{"formula": "PbHgSe2", "case": "sheet, -0.75% biaxial strain in its plane", "xc": "r²SCAN", "lowest zone-centre optic mode frequency (negative when imaginary) [cm⁻¹]": 11.29}
{"formula": "Al6PAs2Sb3", "sg": "Pm", "xc": "PET-MAD-S 1.6 (machine-learned potential)", "lowest zone-centre optic mode frequency (negative when imaginary) [cm⁻¹]": 49.91}
{"formula": "CoPtNi2", "sg": "#47", "xc": "MACE-MPA-0 (machine-learned potential)", "lowest zone-centre optic mode frequency (negative when imaginary) [cm⁻¹]": 102.2}
{"formula": "InGaPSb", "sg": "R3m", "case": "+1.5% biaxial strain in the (0001) plane", "xc": "PBEsol", "lowest zone-centre optic mode frequency (negative when imaginary) [cm⁻¹]": 46.68}
{"formula": "ordered CdS0.25Se0.5Te0.25", "sg": "#156", "xc": "PET-OMAD-S (machine-learned potential)", "lowest zone-centre optic mode frequency (negative when imaginary) [cm⁻¹]": 25.82}
{"formula": "HfWVC3", "sg": "#156", "xc": "PET-OMat-S (machine-learned potential)", "lowest zone-centre optic mode frequency (negative when imaginary) [cm⁻¹]": 94.13}
{"formula": "Zn2SeTe", "sg": "P3m1", "case": "-1% biaxial strain in the (11-20) plane", "xc": "PET-MAD-S 1.6 (machine-learned potential)", "lowest zone-centre optic mode frequency (negative when imaginary) [cm⁻¹]": 49.46}
{"formula": "Sr2HfNbO6", "sg": "#87", "xc": "MACE-MPA-0 (machine-learned potential)", "lowest zone-centre optic mode frequency (negative when imaginary) [cm⁻¹]": -61.03}
{"formula": "ordered Mg0.5Zn0.5O", "sg": "#156", "case": "+2% (0001) biaxial strain", "xc": "PBE", "lowest zone-centre optic mode frequency (negative when imaginary) [cm⁻¹]": 137.7, "average ε∞": 3.827, "directionally averaged long-wavelength refractive index": 1.956}
{"formula": "SnSi2C3", "sg": "P3m1", "xc": "PBE", "lowest zone-centre optic mode frequency (negative when imaginary) [cm⁻¹]": 132.6, "average ε∞": 7.908}
{"formula": "RhNi2", "sg": "P-3m1", "xc": "PET-OMat-S (machine-learned potential)", "lowest zone-centre optic mode frequency (negative when imaginary) [cm⁻¹]": 113.7}
{"formula": "AuCuCl2", "sg": "P4/mmm", "xc": "PBE", "lowest zone-centre optic mode frequency (negative when imaginary) [cm⁻¹]": -135.2}
{"formula": "zinc-blende BP", "sg": "F-43m", "case": "+1.6% biaxial strain in the (001) plane", "xc": "PBE", "lowest zone-centre optic mode frequency (negative when imaginary) [cm⁻¹]": 777.9, "average ε∞": 9.218, "experimental value": "unstrained BP (F-43m): electronic permittivity 7.8 (300 K)"}
{"formula": "lanthanum hexaboride (LaB6)", "sg": "#221", "case": "under 8 GPa pressure", "xc": "r²SCAN", "lowest zone-centre optic mode frequency (negative when imaginary) [cm⁻¹]": 208.7}
{"formula": "InAlO3", "sg": "#194", "case": "under 3 GPa pressure", "xc": "PBEsol", "lowest zone-centre optic mode frequency (negative when imaginary) [cm⁻¹]": 91.98}
{"formula": "ordered InP0.5As0.5", "sg": "#115", "case": "+2.4% (001) biaxial strain, out-of-plane dimension fixed", "xc": "GFN1-xTB (tight binding)", "lowest zone-centre optic mode frequency (negative when imaginary) [cm⁻¹]": 47.45}
{"formula": "α-germanium telluride", "sg": "#160", "case": "+1% (0001) biaxial strain", "xc": "PBE", "lowest zone-centre optic mode frequency (negative when imaginary) [cm⁻¹]": 84.18}
{"formula": "ordered GaAs0.75Sb0.25", "sg": "#38", "case": "lattice parameters set to Ga4P3Sb values", "xc": "SevenNet-l3i5 (machine-learned potential)", "lowest zone-centre optic mode frequency (negative when imaginary) [cm⁻¹]": 42.67}
{"formula": "alpha-tantalum hemicarbide", "sg": "#164", "case": "+2% (0001) biaxial strain", "xc": "SevenNet-0 (machine-learned potential)", "lowest zone-centre optic mode frequency (negative when imaginary) [cm⁻¹]": 119.7}
{"formula": "4H-Ge", "sg": "P63/mmc", "xc": "GFN1-xTB (tight binding)", "lowest zone-centre optic mode frequency (negative when imaginary) [cm⁻¹]": 41.65}
{"formula": "NbSSe", "case": "sheet", "xc": "r²SCAN", "lowest zone-centre optic mode frequency (negative when imaginary) [cm⁻¹]": 159.0}
{"formula": "ordered GaP0.25As0.5Sb0.25", "sg": "#160", "xc": "PET-OMAD-S (machine-learned potential)", "lowest zone-centre optic mode frequency (negative when imaginary) [cm⁻¹]": 41.77}
{"formula": "CuSbI4", "sg": "P2/m", "xc": "LDA", "lowest zone-centre optic mode frequency (negative when imaginary) [cm⁻¹]": 28.34}
{"formula": "B3 aluminum phosphide", "case": "under uniaxial strain of -4.5% in the [110] direction", "xc": "PET-OMat-S (machine-learned potential)", "lowest zone-centre optic mode frequency (negative when imaginary) [cm⁻¹]": 430.6}
{"formula": "TiW", "sg": "Pm-3m", "case": "+1% biaxial strain in the (001) plane", "xc": "r²SCAN", "lowest zone-centre optic mode frequency (negative when imaginary) [cm⁻¹]": 241.6}
{"formula": "O3-NaScO2", "case": "-1.5% (0001) biaxial strain", "xc": "PBEsol", "lowest zone-centre optic mode frequency (negative when imaginary) [cm⁻¹]": 172.2, "average ε∞": 3.851, "directionally averaged long-wavelength refractive index": 1.962, "signed birefringence (nε − nω)": -0.275}
{"formula": "Pb2ZrSnO6", "sg": "#123", "xc": "PBE", "lowest zone-centre optic mode frequency (negative when imaginary) [cm⁻¹]": -103.2}
{"formula": "ReO3-type tungsten trioxide", "case": "under uniaxial strain of -1% in the [110] direction", "xc": "PET-OMAD-S (machine-learned potential)", "lowest zone-centre optic mode frequency (negative when imaginary) [cm⁻¹]": -199.5}
{"formula": "TiSn3O8", "sg": "#71", "xc": "rigid-ion Morse (force field)", "lowest zone-centre optic mode frequency (negative when imaginary) [cm⁻¹]": 130.2}
{"formula": "VWN", "sg": "#129", "xc": "PET-OMAD-S (machine-learned potential)", "lowest zone-centre optic mode frequency (negative when imaginary) [cm⁻¹]": 113.2}
{"formula": "Al2NP", "sg": "#156", "case": "under 15 GPa pressure", "xc": "PBE", "lowest zone-centre optic mode frequency (negative when imaginary) [cm⁻¹]": 49.01}
{"formula": "zinc-blende ZnS", "case": "-1% (001) biaxial strain", "xc": "CHGNet 0.3.0 (machine-learned potential)", "lowest zone-centre optic mode frequency (negative when imaginary) [cm⁻¹]": 234.1}